Calculated properties

Compound, Symmetry, Method, Result
TiPt2Ga2, Pmmn, r2SCAN, ε2^inter(0.5 eV) 41; ε2^inter(0.75 eV) 40; ε2^inter(1 eV) 31; ε2^inter(1.25 eV) 24; ε2^inter(1.5 eV) 25; ε2^inter(2 eV) 21
Ga5Au2Ca, Immm, r2SCAN, ε2^inter(3 eV) 15; ε2^inter(5 eV) 4.1
InBa2Ge3, Cm, r2SCAN, ε2^inter(3 eV) 16; ε2^inter(5 eV) 8.0
Sc2Ni4Ga3, Cmce, r2SCAN, ε2^inter(0.5 eV) 83; ε2^inter(0.75 eV) 57; ε2^inter(1 eV) 37; ε2^inter(1.25 eV) 28; ε2^inter(1.5 eV) 22; ε2^inter(2 eV) 17
RhZr5, P4/mmm, r2SCAN, ε2^inter(3 eV) 14; ε2^inter(5 eV) 9.0
PtIr3Rh12, P4/mmm, r2SCAN, ε2^inter(0.5 eV) 135; ε2^inter(0.75 eV) 73; ε2^inter(1 eV) 57; ε2^inter(1.25 eV) 50; ε2^inter(1.5 eV) 47; ε2^inter(2 eV) 33
Al2GaMg5, Cmcm, r2SCAN, ε2^inter(0.5 eV) 218; ε2^inter(0.75 eV) 134; ε2^inter(1 eV) 78; ε2^inter(1.25 eV) 43; ε2^inter(1.5 eV) 28; ε2^inter(2 eV) 16
Y2Ir3Cu, R-3m, r2SCAN, ε2^inter(0.5 eV) 91; ε2^inter(0.75 eV) 63; ε2^inter(1 eV) 45; ε2^inter(1.25 eV) 33; ε2^inter(1.5 eV) 29; ε2^inter(2 eV) 19
TiPdPtIn, F-43m, r2SCAN, ε2^inter(0.5 eV) 44; ε2^inter(0.75 eV) 59; ε2^inter(1 eV) 26; ε2^inter(1.25 eV) 21; ε2^inter(1.5 eV) 20; ε2^inter(2 eV) 17
SnAlZn2Rh4, P4/mmm, r2SCAN, ε2^inter(0.5 eV) 13; ε2^inter(0.75 eV) 16; ε2^inter(1 eV) 20; ε2^inter(1.25 eV) 22; ε2^inter(1.5 eV) 21; ε2^inter(2 eV) 19
Pd2Lu7Te2, Imm2, r2SCAN, ε2^inter(0.5 eV) 43; ε2^inter(0.75 eV) 30; ε2^inter(1 eV) 25; ε2^inter(1.25 eV) 21; ε2^inter(1.5 eV) 21; ε2^inter(2 eV) 13
Pd2MoSi3, Pmc2_1, r2SCAN, ε2^inter(0.5 eV) 25; ε2^inter(0.75 eV) 15; ε2^inter(1 eV) 12; ε2^inter(1.25 eV) 13; ε2^inter(1.5 eV) 16; ε2^inter(2 eV) 18
ZnAgCa, Pnma, r2SCAN, ε2^inter(3 eV) 4.5; ε2^inter(5 eV) 3.3
Cu4Zr3Ge6, I4/mmm, r2SCAN, ε2^inter(3 eV) 15; ε2^inter(5 eV) 11
Zn3Pd2, R-3m, r2SCAN, ε2^inter(3 eV) 7.1; ε2^inter(5 eV) 7.3
Ga4AgMg5, P4/mmm, r2SCAN, ε2^inter(0.5 eV) 125; ε2^inter(0.75 eV) 71; ε2^inter(1 eV) 27; ε2^inter(1.25 eV) 13; ε2^inter(1.5 eV) 8.7; ε2^inter(2 eV) 7.7
AuLa3N, Cmcm, r2SCAN+rVV10, ε2^inter(0.5 eV) 54; ε2^inter(0.75 eV) 41; ε2^inter(1 eV) 32; ε2^inter(1.25 eV) 21; ε2^inter(1.5 eV) 15; ε2^inter(2 eV) 11
AlZn3Ca3, C2/m, r2SCAN, ε2^inter(3 eV) 5.8; ε2^inter(5 eV) 4.2
Pd2MgLa2, P4/mbm, r2SCAN, ε2^inter(0.5 eV) 73; ε2^inter(0.75 eV) 47; ε2^inter(1 eV) 32; ε2^inter(1.25 eV) 34; ε2^inter(1.5 eV) 22; ε2^inter(2 eV) 12
ThGe2, Cmcm, r2SCAN, ε2^inter(3 eV) 15; ε2^inter(5 eV) 10
Sc2MgRh4Al, P4/mmm, r2SCAN, ε2^inter(3 eV) 9.8; ε2^inter(5 eV) 12
AgPd2Ca2, C2/c, r2SCAN, ε2^inter(3 eV) 7.8; ε2^inter(5 eV) 4.7
Ag3PdSr2, Pmm2, r2SCAN, ε2^inter(3 eV) 6.4; ε2^inter(5 eV) 2.8
SnIn2, I4/mmm, r2SCAN, ε2^inter(0.5 eV) 111; ε2^inter(0.75 eV) 92; ε2^inter(1 eV) 76; ε2^inter(1.25 eV) 63; ε2^inter(1.5 eV) 37; ε2^inter(2 eV) 17